Simulation summary

Within BEEF-vdW, SrCaSb (I4/mmm) (at 2 GPa) (remark: without LO-TO splitting) is found to have a top optical phonon of 217 cm⁻¹.